Computed values

1. β-trisilicon tetranitride in P63/m, nearest-neighbor C_Si–O_N pair, charge 0, Cs symmetry, local vibrational mode: the only one, mainly a stretch of N-C: RPBE at r2SCAN's lattice (remark: may lie within the host's longitudinal optical band) harmonic wavenumber ν̃ 1164 cm⁻¹